Calculated properties

Compound & Symmetry & System & Theory & Work function [eV] \\
\hline
NiW(110) surface & No. 123 & 11.3 Å film & DFT-LDA & 4.68 \\